DFT results

According to PBEsol, Co2NiGa in P4/mmm has a D(E) averaged from about 0.4 eV below to about 0.4 eV above E$_F$ of 1.235 states/eV per atom, a spin polarization near E$_F$ of -66.37 %, a highest spin magnetic moment among all atomic sites of 1.365 Bohr magnetons, a MCA energy (positive for easy-axis anisotropy) of 0.006 meV atom⁻¹, a MAE per unit volume (positive for easy-axis anisotropy) of 0.088 MJ/m³ and an atomic orbital magnetic moment (most magnetic element) of 0.078 Bohr magnetons. At the LDA level, A15 Mo$_3$Ir shows a D(E) averaged from about 0.4 eV below to about 0.4 eV above E$_F$ of 1.101 states/eV per atom. At the PBEsol level, Ga substituting for Si (next to 1 Hf, 3 Ni, 1 Si and 4 Zr) in Hf2ZrNi2Si3 in C2/m (16.7% Ga) shows a D(E) averaged from about 0.4 eV below to about 0.4 eV above E$_F$ of 0.598 states/eV per atom. According to HSE12s, a neutral Sr-on-Au antisite in Sr2Au in I4/mcm (24-atom cell) has a D(E) averaged from about 0.4 eV below to about 0.4 eV above E$_F$ of 0.723 states/eV per atom. According to r2SCAN, a neutral cobalt monovacancy (next to 7 Al, 6 Co and 1 Nb) in NbCo$_6$Al$_5$ in Cmmm (36-atom host supercell) has a D(E) averaged from about 0.4 eV below to about 0.4 eV above E$_F$ of 0.404 states/eV per atom, a spin polarization near E$_F$ of 33.01 %, a total spin moment per cell of 7 Bohr magnetons and a highest spin magnetic moment among all atomic sites of 0.790 Bohr magnetons. At the LDA level, selenium on the sulfur site (4-fold site) in Rh$_3$S$_8$ in R$\bar{3}$ (1 in every 24 substituted) shows a D(E) averaged from about 0.4 eV below to about 0.4 eV above E$_F$ of 0.339 states/eV per atom. According to r2SCAN-L, gallium on the boron site (site 1 of 3) in NbVMo$_2$B$_4$ in Amm2 (1 in every 12 substituted) has a D(E) averaged from about 0.4 eV below to about 0.4 eV above E$_F$ of 0.446 states/eV per atom. At the HSE06 level, tantalum on the strontium site (site 1 of 2) in Sr$_3$SbO$_6$ in R$\bar{3}$ (1 in every 12 substituted) shows a D(E) averaged from about 0.4 eV below to about 0.4 eV above E$_F$ of 0.293 states/eV per atom. According to HISS, cadmium on the indium site (site 2 of 2) in Zr$_3$In in P6$_3$/mmc (1 in every 8 substituted) has a D(E) averaged from about 0.4 eV below to about 0.4 eV above E$_F$ of 0.724 states/eV per atom. At the r2SCAN level, hafnium on the vanadium site in V$_2$PtSi$_2$ in P4/mbm (1 in every 12 substituted) shows a D(E) averaged from about 0.4 eV below to about 0.4 eV above E$_F$ of 0.665 states/eV per atom. At the PBEsol level, Se substituting for P (site 1 of 2) in AlB3P2As2 in P3m1 (1 in 8) shows a D(E) averaged from about 0.4 eV below to about 0.4 eV above E$_F$ of 0.230 states/eV per atom. At the r2SCAN level, Nb$_4$InAlC$_2$ in Amm2 shows a D(E) averaged from about 0.4 eV below to about 0.4 eV above E$_F$ of 0.395 states/eV per atom. According to HSE06, TaNb2Mo4W4 in C2/m has a D(E) averaged from about 0.4 eV below to about 0.4 eV above E$_F$ of 0.363 states/eV per atom. At the SOGGA level, a neutral strontium monovacancy in SrMg$_2$Rh$_2$ in P4/mbm (30-atom host supercell) shows a D(E) averaged from about 0.4 eV below to about 0.4 eV above E$_F$ of 0.770 states/eV per atom. According to rVV10, indium on the tungsten site (site 1 of 2) in SnW$_2$MoS$_8$ in Pmm2 (1 in every 4 substituted) has a D(E) averaged from about 0.4 eV below to about 0.4 eV above E$_F$ of 0.460 states/eV per atom. At the HSE06 level, TiNb$_5$Ta$_2$C$_6$ in Amm2 shows a D(E) averaged from about 0.4 eV below to about 0.4 eV above E$_F$ of 0.346 states/eV per atom and a ΔH$_{mix}$ relative to Ti$_3$TaC$_3$ (Cmcm) and Nb$_3$TaC$_3$ (Cmcm) of -6.273 meV atom⁻¹. At the vdW-DF-cx level, BaLaAu$_2$Zn$_2$ in P$\bar{3}$m1 shows a D(E) averaged from about 0.4 eV below to about 0.4 eV above E$_F$ of 0.721 states/eV per atom. According to PBEsol, the neutral gold self-interstitial in CaPd$_3$Au in Imma (30-atom host supercell) has a D(E) averaged from about 0.4 eV below to about 0.4 eV above E$_F$ of 0.589 states/eV per atom. According to LDA, a neutral Pd vacancy (site 3 of 3) in Pd5Cu3 in Cmmm (32-atom cell) has a D(E) averaged from about 0.4 eV below to about 0.4 eV above E$_F$ of 0.943 states/eV per atom. At the HSE06 level, Y$_5$SnSe$_4$ in I4/m shows a D(E) averaged from about 0.4 eV below to about 0.4 eV above E$_F$ of 0.360 states/eV per atom. At the PBEsol level, a neutral rhodium monovacancy in Rh$_2$Cd$_5$ in Pbam (28-atom host supercell) shows a D(E) averaged from about 0.4 eV below to about 0.4 eV above E$_F$ of 0.420 states/eV per atom. At the r2SCAN+rVV10 level, nickel on the silver site (site 2 of 3) in Ag$_5$Cu$_4$ in C2/m (1 in every 20 substituted) shows a D(E) averaged from about 0.4 eV below to about 0.4 eV above E$_F$ of 0.317 states/eV per atom. According to LDA, zinc on the platinum site in MnPtNi$_2$ in I$\bar{4}$m2 (1 in every 8 substituted) has a D(E) averaged from about 0.4 eV below to about 0.4 eV above E$_F$ of 1.192 states/eV per atom, a total spin moment per cell of 0.012 Bohr magnetons and a highest spin magnetic moment among all atomic sites of 3.032 Bohr magnetons. At the BEEF-vdW level, a neutral Ca vacancy in Ca2MgPt4Al3 in P-4m2 (40-atom cell) shows a D(E) averaged from about 0.4 eV below to about 0.4 eV above E$_F$ of 0.399 states/eV per atom. According to PBEsol, titanium on the zirconium site in ZrNb$_3$Fe$_8$ in R3m (1 in every 4 substituted) has a D(E) averaged from about 0.4 eV below to about 0.4 eV above E$_F$ of 1.306 states/eV per atom, a spin polarization near E$_F$ of -9.09 %, a total spin moment per cell of 28.68 Bohr magnetons and a highest spin magnetic moment among all atomic sites of 1.288 Bohr magnetons. At the PBEsol level, a neutral Mo vacancy (14-fold site) in Hf5Mo5Ge6 in P321 (32-atom cell) shows a D(E) averaged from about 0.4 eV below to about 0.4 eV above E$_F$ of 0.652 states/eV per atom. At the r2SCAN level, lutetium on the gadolinium site in GdCd$_2$ in P6/mmm (16.7% Lu doping) shows a D(E) averaged from about 0.4 eV below to about 0.4 eV above E$_F$ of 0.591 states/eV per atom, a spin polarization near E$_F$ of 16.04 %, a total spin moment per cell of 38.81 Bohr magnetons and a highest spin magnetic moment among all atomic sites of 7.469 Bohr magnetons. According to r2SCAN+SOC, La3Rh9B2Sb in P-3m1 has a D(E) averaged from about 0.4 eV below to about 0.4 eV above E$_F$ of 0.653 states/eV per atom. According to MVS, a neutral nitrogen monovacancy in Hf$_6$CN$_2$ in P$\bar{3}$1m (27-atom host supercell) has a D(E) averaged from about 0.4 eV below to about 0.4 eV above E$_F$ of 0.605 states/eV per atom. At the r2SCAN level, PtPd3 in I4/mmm shows a D(E) averaged from about 0.4 eV below to about 0.4 eV above E$_F$ of 1.619 states/eV per atom. According to r2SCAN, zinc on the niobium site in D022 niobium trialuminide (1 in every 9 substituted) has a D(E) averaged from about 0.4 eV below to about 0.4 eV above E$_F$ of 0.200 states/eV per atom. According to PBEsol, a neutral vanadium monovacancy (site 3 of 3) in a sheet of WV$_3$Se$_8$ (36-atom host supercell) has a D(E) averaged from about 0.4 eV below to about 0.4 eV above E$_F$ of 0.545 states/eV per atom, a spin polarization near E$_F$ of -7.69 %, a total spin moment per cell of 5.048 Bohr magnetons and a highest spin magnetic moment among all atomic sites of 0.798 Bohr magnetons.